1. NaVH₄ (P4/mmm, No. 123): r²SCAN largest atomic moment 1.27 μB, magnetisation 0.00 T, size of the spin polarisation at Fermi level 0.0 %, lead of parallel spins over the best other order -125 meV per magnetic atom
2. BiReO4(TeO3) (Pmn21): r²SCAN formation energy -1.44 eV/atom
3. Si2O3(SO4) (C2): r2SCAN0 calculated band gap 8.76 eV
4. GdBi₂O₄Br (P4/mmm, No. 123): r2SCAN+rVV10 net magnetic moment 0.00 μB/atom
5. NiZrWO6 (P312): r2SCAN+U density 6.86 g/cm³
6. RbP₃O₈ (P1, No. 1): DD-r2SCANH with spin-orbit coupling excess of the least direct gap over the band gap by DD-r2SCANH 0.00 eV
7. Ca4OF6 (P63mc): r²SCAN electronic permittivity by r2SCAN 2.38
8. K₃VO₃S (P2₁/m, No. 11): PBE density 1.98 g/cm³, energy above competing phases 59 meV/atom, cohesive energy 4.48 eV/atom